Simulation summary

Within r²SCAN, geversite (platinum diantimonide) is found to have a modulus of rigidity of 69 GPa and an E-modulus of 174 GPa.

Within r²SCAN, PdSbO4 [P21/c, No. 14] is found to have a modulus of rigidity of 60 GPa and an E-modulus of 162 GPa.

Pr6SiN4 [Cmcm, No. 63] was studied in r²SCAN, where its modulus of rigidity equals 59 GPa and its E-modulus equals 148 GPa.

Within r²SCAN, Ti5Sn3O [P63/mcm, No. 193] is found to have a modulus of rigidity of 69 GPa and an E-modulus of 177 GPa.